Simulation summary

compound	space group	functional	result
ScTi5N4 (scandium titanium nitride)	C2/m, No. 12	r2SCAN+DMFT at 600 K with no U on the anions	∫σ_DMFT(ω)dω/∫σ_band(ω)dω for ħω below 0.5 eV 97 %; light transmittance τv (metal film, thickness 10 nm, DMFT) 30 %; DMFT solar absorptance of a flat surface 45.8 %; absorption coefficient at a wavelength of 5000 nm from dynamical mean-field theory 26.4 per μm; reflectivity at 5000 nm (DMFT) 84 %; energy gap of the paramagnetic phase in the DMFT optical-response calculation 0.0 eV
NiIrO4 (nickel iridium oxide)	Cmmm, No. 65	r2SCAN+DMFT at 600 K with no U on the anions	∫σ_DMFT(ω)dω/∫σ_band(ω)dω for ħω below 0.5 eV 57 %; DMFT-calculated visible light transmission (VLT) through a 10 nm layer 38.9 %; solar absorptivity of the planar metal surface from dynamical mean-field theory 56 %; absorption coefficient at a wavelength of 633 nm from dynamical mean-field theory 43.8 per μm; reflectivity at 633 nm (DMFT) 40 %; energy gap of the paramagnetic phase in the DMFT optical-response calculation 0.0 eV
Sc2Ti2N3 (scandium titanium nitride)	C2/m, No. 12	r2SCAN+DMFT at 600 K with no U on the anions	∫σ_DMFT(ω)dω/∫σ_band(ω)dω for ħω below 0.5 eV 98 %; DMFT-calculated visible light transmission (VLT) through a 10 nm layer 33.7 %; solar absorptivity of the planar metal surface from dynamical mean-field theory 50 %; absorption coefficient at a wavelength of 633 nm from dynamical mean-field theory 50.2 per μm; reflectivity at 633 nm (DMFT) 46 %; energy gap of the paramagnetic phase in the DMFT optical-response calculation 0.0 eV
anti-rutile Ti2N	-	r2SCAN+DMFT at 600 K with no U on the anions	∫σ_DMFT(ω)dω/∫σ_band(ω)dω for ħω below 0.5 eV 93 %; DMFT-calculated visible light transmission (VLT) through a 10 nm layer 25 %; solar absorptivity of the planar metal surface from dynamical mean-field theory 47 %; absorption coefficient at a wavelength of 633 nm from dynamical mean-field theory 58.3 per μm; reflectivity at 633 nm (DMFT) 51 %; energy gap of the paramagnetic phase in the DMFT optical-response calculation 0.0 eV